Computed values

Q: What does optB88-vdW give for ordered W₀.₂₅Mo₀.₇₅N [Cm]?
A: The density of states within about 0.4 eV of the Fermi level is 0.378 states/eV per atom.

Q: What does DFT (r2SCAN) give for ordered TiGe₀.₅Si₁.₅ [C2]?
A: The density of states within about 0.4 eV of the Fermi level is 0.331 states/eV per atom.

Q: What does r2SCAN+rVV10 give for an As-on-Si substitution (As_Si) in HfCoNiSi₂ [I4̄m2] (on 1 of 10 sublattice sites)?
A: The density of states within about 0.4 eV of the Fermi level is 0.397 states/eV per atom, the spin polarisation near the Fermi level is -1.70 %, the net spin moment of the cell is 5.799 μB and the largest spin moment on one atom is 0.874 μB.

Q: What does DFT (PBE) give for Hf substituting for Zr in ZrWC2 [P-6m2] (25% Hf)?
A: The density of states within about 0.4 eV of the Fermi level is 0.565 states/eV per atom.

Task: estimate the RPBE result for NbCo2 [Fd-3m].
Answer: density of states within about 0.4 eV of the Fermi level 1.507 states/eV per atom

Q: What does SCAN give for P substituting for O (3-fold site) in Au2ZnSiO4 [P-3m1] (1 in 16) (remark: doubtful)?
A: The density of states within about 0.4 eV of the Fermi level is 0.388 states/eV per atom.

Task: estimate the DFT (PBEsol) result for a neutral Pd monovacancy (V_Pd) (next to 9 Pd and 3 Pt) in PtPd₄ [R3̄m] (35 atoms per supercell) (remark: doubtful).
Answer: density of states within about 0.4 eV of the Fermi level 1.564 states/eV per atom

Q: What does rSCAN give for Al substituting for Si (site 4 of 5) in Ta2W2Ge3Si5 [Pm] (20% Al)?
A: The density of states within about 0.4 eV of the Fermi level is 0.277 states/eV per atom.